Computed values

bcc W Σ3 (112)[1-10] coherent twin boundary with Cl at the boundary, substituting for W, 2.71 solute atoms per nm²; PBEsol + Landauer transport (remark: the same calculation in r2SCAN missed its lab check on pure metals' clean boundaries; may not be converged); solute contribution to the specific grain boundary resistance 0.439 fΩ m²; resistance-area product 1.40 fΩ m²; mean reflection coefficient for electrons 56.4 %; ballistic Landauer conductance per unit area 0.4017 ×10¹⁵ S/m²
Ag-decorated Σ9 (221)[1-10] symmetric tilt grain boundary in fcc Rh, substituting for Rh, 1.15 solute atoms per nm²; LAK + Landauer transport (remark: the same calculation in r2SCAN missed its lab check on pure metals' clean boundaries; may not be converged); solute contribution to the specific grain boundary resistance 0.029 fΩ m²; resistance-area product 0.425 fΩ m²; mean reflection coefficient for electrons 49.2 %; ballistic Landauer conductance per unit area 1.156 ×10¹⁵ S/m²
Ta on the Al site at the Σ3 (111)[1-10] symmetric tilt grain boundary of CsCl-type NiAl, 3.52 solute atoms per nm²; r2SCAN + Landauer transport (remark: this method missed its lab check on pure metals' clean boundaries; may not be converged); solute contribution to the specific grain boundary resistance 0.846 fΩ m²; resistance-area product 1.55 fΩ m²; mean reflection coefficient for electrons 62.5 %; ballistic Landauer conductance per unit area 0.4045 ×10¹⁵ S/m²